{"compound": "BeCd2SeTe2", "space_group": "Imm2", "system": "(100) surface, 8.4 Å film", "method": "TASK", "E_vac − E_CBM [eV]": 2.86}
{"compound": "WMo2S6", "space_group": "Cm, #8", "system": "two-dimensional structure, 4 monolayers", "method": "DFT-LDA", "remark": "doubtful", "E_vac − E_CBM [eV]": 4.78}
{"compound": "MgGaNO(100) surface", "space_group": "Pca21, #29", "system": "slab thickness = 8.4 Å", "method": "r2SCAN meta-GGA", "E_vac − E_CBM [eV]": 3.07}
{"compound": "antifluorite Mg2Ge(111) surface", "space_group": "Fm-3m, #225", "system": "slab thickness = 3.7 Å", "method": "r2SCAN meta-GGA", "E_vac − E_CBM [eV]": 2.54}
{"compound": "In5PAsSb3", "space_group": "Imm2", "system": "(010) surface, 8.9 Å film", "method": "optPBE-vdW", "E_vac − E_CBM [eV]": 4.26}
{"compound": "HfSnPtS6", "space_group": "P312, #149", "system": "two-dimensional structure, 4 monolayers", "method": "HISS", "E_vac − E_CBM [eV]": 4.81}
{"compound": "Sb2S3", "space_group": "P21/c, #14", "system": "two-dimensional structure, 4 monolayers", "method": "r2SCAN+rVV10+SOC", "E_vac − E_CBM [eV]": 3.92}
{"compound": "SrGeF(11-20) surface", "space_group": "R-3m, #166", "system": "slab thickness = 4.1 Å", "method": "MS0", "E_vac − E_CBM [eV]": 2.52}
{"compound": "Tl4SSe(010) surface", "space_group": "C2/m, #12", "system": "slab thickness = 8.7 Å", "method": "HSE06 hybrid DFT", "E_vac − E_CBM [eV]": 3.21}
{"compound": "BaRuPtO6(11-20) surface", "space_group": "P312, #149", "system": "slab thickness = 10.5 Å", "method": "HSE06 hybrid DFT", "E_vac − E_CBM [eV]": 4.91}
{"compound": "CBiO3", "system": "two-dimensional structure", "method": "r2SCAN+D4", "E_vac − E_CBM [eV]": 2.77}
{"compound": "InP", "system": "(110) film, about 10 Å thick, with Sb for the outermost P", "method": "HSE06 hybrid DFT", "E_vac − E_CBM [eV]": 3.80}
{"compound": "CdHg2S2Se(010) surface", "space_group": "Cmc21, #36", "system": "slab thickness = 7.3 Å", "method": "r2SCAN meta-GGA", "E_vac − E_CBM [eV]": 4.59}
{"compound": "Pt2S3Se", "system": "two-dimensional structure", "method": "r2SCAN meta-GGA", "remark": "doubtful", "E_vac − E_CBM [eV]": 4.79}
{"compound": "CdHg3Te4(11-20) surface", "space_group": "R3m, #160", "system": "slab thickness = 11.5 Å", "method": "r2SCAN meta-GGA", "E_vac − E_CBM [eV]": 4.34}
{"compound": "NaMg2AlSe4(100) surface", "space_group": "I-42m, #121", "system": "slab thickness = 9.4 Å", "method": "r2SCAN meta-GGA", "E_vac − E_CBM [eV]": 3.66}
{"compound": "SrHN(001) surface", "space_group": "Cmcm, #63", "system": "slab thickness = 8.1 Å", "method": "optB88-vdW", "E_vac − E_CBM [eV]": 1.70}
{"compound": "Ga2Al2NP3(11-20) surface", "space_group": "R3m, #160", "system": "slab thickness = 9.2 Å", "method": "r2SCAN meta-GGA", "E_vac − E_CBM [eV]": 3.96}
{"compound": "PtTeCl2", "system": "two-dimensional structure", "method": "WC", "E_vac − E_CBM [eV]": 5.21}
{"compound": "Mg2SSe(110) surface", "space_group": "I-42d, #122", "system": "slab thickness = 12.3 Å", "method": "PBEsol+D3", "E_vac − E_CBM [eV]": 3.20}
{"compound": "SnSe2", "space_group": "R-3m", "system": "sheet, 3 layers", "method": "r2SCAN meta-GGA", "E_vac − E_CBM [eV]": 5.45, "experimental value": "SnSe2 (P-3m1): electron affinity 5.18 eV (n-type)"}
{"compound": "Ba2GeO4(001) surface", "space_group": "I4/mmm, #139", "system": "slab thickness = 6.5 Å", "method": "r2SCAN meta-GGA", "E_vac − E_CBM [eV]": 0.65}
{"compound": "SnPt2O6", "system": "two-dimensional structure", "method": "revTPSS", "E_vac − E_CBM [eV]": 5.09}
{"compound": "MgZn3Te4", "system": "thin film exposing the (11-20) face, thickness t ≈ 11 Å", "method": "DFT (PBEsol)", "E_vac − E_CBM [eV]": 3.38}